Computed values

formula & space group & case & method & remark & result \\
\hline
gas-phase oxidative addition Rh(C$_{2}$H$_{4}$)$_{2}$(acac) + HI → RhH(C$_{2}$H$_{4}$)$_{2}$(acac)I & - & acac: acetylacetonate & transition-state theory with Eckart tunneling on ωB97M-V//ωB97X-D3(BJ) & this method missed its lab check on rates; part of the path wasn't followed, so the barrier may be higher; may be far slower at low pressure & log10 per-collision reaction probability (HPL, 100 °C) -6.5; log10 per-collision reaction probability (HPL, 200 °C) -6.1; log10 per-collision reaction probability (HPL, 300 °C) -5.8; log10 per-collision reaction probability (HPL, 400 °C) -5.5 \\
interstitial N in the subsurface of Al/Ir-terminated IrAl(110) & - & the most weakly bound atom of an adsorbed layer of 5.9 N atoms/nm² (3 per cell), with the others left on the surface, most stable site up to 2.15 Å deep & rev-vdW-DF2 & the layer reconstructs the surface, and other reconstructions may be lower & lowest of three vibrational eigenfrequencies with only the N atom free to move 366 1/cm; frequency ν of the second stiffest of the three localized N modes with the host held fixed 412 1/cm; N vib. freq. (fixed host, max. of 3 modes) 588 1/cm \\
gaseous SiMe2Br2 & - & name: dibromodimethylsilane & G0W0@ωB97X-D3(BJ)//ωB97X-D3(BJ) & not checked against measurements & vertical ionization energy from occupied level 10 (counted from the HOMO, degenerate levels as one) 22.9 eV; vertical ionization energy from occupied level 11 (counted from the HOMO, degenerate levels as one) 23.2 eV; vertical ionization energy from occupied level 12 (counted from the HOMO, degenerate levels as one) 23.8 eV; vertical ionization energy from occupied level 13 (counted from the HOMO, degenerate levels as one) 24.5 eV \\
the reaction HI* → H* + I* on Co/Si-terminated CoSi2(110) & - & - & r2SCAN+rVV10//rev-vdW-DF2 & not checked against measurements & ΔE$_{rxn}$ (species adsorbed separately) -1.54 eV \\
interstitial oxygen near the interface between amorphous HfO$_{2}$ and the underlying amorphous InGaZnO$_{4}$ & - & 1.1 Å into the amorphous HfO2 from interface 2, bonded to 1 Hf + 1 O + 1 Zn at charge +2, bonded to 3 Hf at charge -2 & HISS & one site in one model; its depth differs with its charge; the same calculation in HSE06 missed its lab check & ε(+2/0) − E$_{VBM}$, a-InGaZnO$_{4}$ 1.64 eV \\
InAs (F-43m) with Ga on 1.56% of the In sites (2.8×10²⁰ cm⁻³) & - & periodic array of neutral dopants, at the undoped r2SCAN+rVV10 lattice, no spin-orbit coupling & LAK on r2SCAN geometries & not checked against measurements & VBM energy of the doped crystal relative to the pristine VBM, after alignment at the host cores -0.003 eV; Bloch character retained by the valence band edge 100 %; Ga character at the top of the valence band 0.3 %; E$_{C}$(doped) − E$_{C}$(undoped) with the host cores aligned -0.018 eV; band-unfolding weight of the CBM state 100 %; Ga character of the CBM 1.1 % \\
second intermediate in the aqueous cleavage of the Ge-N bond of GeF3-NH2 (a cluster model of the oxidised surface of a nitride of Ge) by F⁻ & - & 3 further explicit waters, etchant at 1 mol/L, associative path; at this point: adduct & ωB97M-V/SMD//B3LYP-D4 & - & WBI of the Ge–N bond to the leaving group 0.73; intrinsic atomic orbital partial charge on the central germanium atom 1.81 e; leaving-nitrogen IAO charge -0.90 e; Wiberg bond order of the new Ge–O bond 0.79 \\
B4 ZnO & - & ($\mathrm{Ag_{Zn}}$–$\mathrm{V_{O}}$) defect complex, charge +2, spin 1/2, about Cs symmetry & PBEsol on HSE06 geometries & - & total spin-up minus spin-down population of the Ag atoms 0.31 electrons; total spin-up minus spin-down population of the O atoms 0.60 electrons; total spin-up minus spin-down population of the Zn atoms 0.09 electrons \\
reaction Ni(acac)2* → Ni(acac)* + acac* on Al/Ni-terminated NiAl(110) precovered with 3.0 C2H5 per nm² & - & 1.64 nm² cell, acac: acetylacetonate & harmonic transition-state theory on optB88-vdW//rev-vdW-DF2 & the same calculation in rev-vdW-DF2 missed its lab check on clean surfaces' barriers; the path may rise further; only an estimate, as no saddle converged; may be too fast, as any rise to the separated fragments isn't counted & log10(k$_{1}$/s⁻¹), forward step, T = 200 °C 8.2; log10(k$_{1}$/s⁻¹), forward step, T = 300 °C 8.8; log10(k$_{1}$/s⁻¹), forward step, T = 400 °C 9.2; common logarithm of the reaction probability per surface collision from the gas phase at 300 °C, layer blocking not included 0.0 \\
reaction cyclo[C(CH$_{3}$)(NCH$_{3}$)N(CH$_{3}$)Si]* → SiN(C(CH$_{3}$)(NCH$_{3}$))(CH$_{3}$)* on Ni(111) & - & - & rev-vdW-DF2 & the saddle has no imaginary mode on a rigid slab & d$_{TS}$(C-Si), breaking bond 2.76 Å; transition-state net Bader charge of the adsorbate 0.02 e; ZPVE correction to the forward barrier height 0.00 eV \\
Rh & #225 & bismuth replacing rhodium at the pure edge (1/2)⟨110⟩ dislocation, Burgers vector 1/2⟨110⟩, line along ⟨112⟩, glide plane (111), one defect per 9.3 Å of line & RPBE on PBEsol geometries & the same calculation in r2SCAN missed its lab check in other metals & defect–dislocation binding energy, positive for attraction 0.95 eV \\
regular Si–O bond near the interface between amorphous SiO$_{2}$ and amorphous Al$_{2}$O$_{3}$ on top of it & - & 0.4 Å into the amorphous Al2O3 from interface 1, total charge 0, reaction: Si-O + H2O → Si-OH + H-O & r2SCAN+rVV10 & one path at one site in one model; not checked against measurements & forward activation energy 2.63 eV; reverse activation energy 1.84 eV; reaction energy 0.79 eV \\
diamond (C) & - & $\mathrm{Ti_{C}}$, net spin 0 μB at charge 0 and 1 μB at charge -1 & hybrid DFT (HSE06) & from an extrapolated curve; such barriers missed their lab check, and real ones can be far lower & classical e⁻ capture barrier (CCD curve crossing, q$_{initial}$ = 0) 0.27 eV \\
bare rutile SnO2(110) & - & C atom (in C5H7O2; bonded to O and 2 C; one of 2 alike) of reacted acetylacetone (enol) (split into C5H7O2 (on Sn) and H (on O)), coverage 0.78 per nm² & r2SCAN on r2SCAN+rVV10 geometries & other products may be lower; less sure, as electrons probably drifted into a level that the hole pulls down & final-state Bader charge of C, including the core-hole charge -0.40 e; gain in QTAIM electron population of the adsorbate due to the core hole (exaggerates the charge transfer) 0.25 \\
the reaction RhCl(CO)2* → Rh(CO)2* + Cl* on Si-terminated MnP-type RhSi(011) (axes b < a < c) precovered with 7.6 Cl per nm² & - & 1.58 nm² cell & rev-vdW-DF2 & this method missed its lab check on clean surfaces' barriers; the layer rearranges into a higher form than its reference, and a lower one may exist; any barrier to entering the layer is left out & TS energy vs. gas-phase reactant -1.97 eV \\
gallium aluminum phosphide (Ga$_{3}$AlP$_{4}$) & #215 & vanadium atom occupying an aluminum lattice site, an ordered alloy, in the growth that favours it most, with chemical potentials relative to the elements of -1.72 eV for V and -1.37 eV for Al & r2SCAN with HSE06 band edges & the defect may not keep this charge in a larger cell; not checked against measurements & ΔE$_{f}$(q = +2) with the Fermi energy at the VBM 1.55 eV \\
Ta,N-codoped polar orthorhombic Hf$_{0.5}$Zr$_{0.5}$O$_{2}$ (Pca2₁) with Ta on 12.5% of cation sites and N on 6.25% of anion sites & - & stress-free, one quasi-random Hf14Zr14Ta4O60N4 cell & DFT-PBEsol & not checked against measurements & a-axis lattice constant 5.229 Å; b 5.013 Å; lattice parameter c 5.048 Å \\
aqueous cleavage of the Si-Si bond of SiH$_{2}$-Si on an edge of a ten-atom silicon cage capped with H, as on a (100) face (a cluster model of silicon), by HF$_{2}$⁻ with NH$_{4}$⁺ & - & 3 further explicit waters, etchant at 1 mol/L, its parts already together, associative path & B3LYP-D4/C-PCM & this method missed its lab check; rough, as its top isn't a saddle; B3LYP-D4 and ωB97M-V disagree, so the saddle may be misplaced & ΔG at 25 °C from the lower to the upper of the two points defining the ωB97M-V barrier 133.0 kJ mol⁻¹ \\
amorphous In-Ga-Zn-O (In:Ga:Zn = 1:3:6) & - & O atom (bonded to 4 Zn; 3.49 Å from the defect) at an O vacancy with one H 2.5 Å away (charge -1; as H on metal; the missing O was bonded to 1 Ga and 2 Zn; the metals nearest to the vacant site are Zn at 1.3 Å, Ga at 1.7 Å, Ga at 2.8 Å, Zn at 2.9 Å and Zn at 3.4 Å) & LAK on r2SCAN geometries & such values missed their lab check; a learned potential made the glass; metals trap two of the electrons, and in HSE06 such forms are almost never as stable as charge +1 & ¹⁷O quadrupolar coupling constant C_Q 0.76 MHz \\
amorphous In-Ga-Zn-O (In:Ga:Zn = 2:3:1) & - & Ga atom (bonded to 4 O; to 5 O without the defect; 2.97 Å from the defect) at an O vacancy (charge 0; the missing O was bonded to 2 Ga and 1 Zn; nearest metals Ga at 1.5 Å, Zn at 1.8 Å, In at 2.5 Å, Ga at 3.0 Å and Zn at 3.2 Å) & DFT (r2SCAN) & not checked against measurements; a learned potential made the glass; with the core hole its sign may differ & initial-state Ga 1s core-level shift (CLS) from the mean Ga binding energy in the defect-free film 0.34 eV; initial-state Ga 1s core-level shift (CLS) from the same atom's binding energy in the pristine structure 0.13 eV \\
a-InZnO (In:Zn = 1:3) & - & Zn atom (bonded to 4 O; 3.63 Å from the defect) at an O vacancy (charge +2; the missing O was bonded to 1 In and 2 Zn; nearest metals Zn at 2.2 Å, In at 2.2 Å, Zn at 2.2 Å, Zn at 2.5 Å and Zn at 2.8 Å) & LAK on r2SCAN geometries & such values missed their lab check; a learned potential made the glass; the sign means little, as η is near 1 & C_Q (e²qQ/h) of ⁶⁷Zn 16.3 MHz \\
one Ga atom on substrate-free monolayer 1H-MoSe$_{2}$ with a Mo-centred vacancy including three of its first-shell Se atoms (cut from the top face) & - & where it lands from below & r2SCAN+rVV10 & this method missed its lab check & h above the central plane of the sheet -2.69 Å \\
tantalum nitride (TaN) & #187 & decohesion at a (10-10) layer of silicon atoms substituting for nitrogen, WC-type structure, 2.95 Si per nm² or 1 per 4 primitive cells of the plane, neutral cell, cut between atomic planes 1.70 Å apart, with N outermost on one side and Ta on the other & RPBE on rescaled r2SCAN geometries & not checked against measurements; may be of another magnetic state; the clean faces are a reconstruction, which may need heat to form & change in relaxed work of separation per Si atom (bulk-to-surface segregation energy, negative if embrittling) -2.78 eV; relaxed (W$_{sep}$ − W$_{sep}$,pure)/W$_{sep}$,pure -44.2 %; relaxed work of separation W$_{sep}$ (both surfaces combined) 1.627 J m⁻² \\
HfZrO4 & P-1 & Co on Hf's site, an ordered alloy, in the growth that favours it most, with chemical potentials relative to the elements of -1.77 eV for Co and -9.21 eV for Hf & r2SCAN with HSE06 band edges & a lower state may be missing; not checked against measurements & ΔE$_{f}$(q = +2) with the Fermi energy at the VBM 1.33 eV \\